Computed values

| formula | symmetry | functional | remark | highest phonon wavenumber at q = 0 (without LO–TO splitting) [cm⁻¹] |
|---|---|---|---|---|
| SbTaC2 | R3m | r2SCAN+rVV10 | without LO-TO splitting | 739 |
| TaVN2 | P3m1 | SevenNet-0 (machine-learned potential) | without LO-TO splitting | 508 |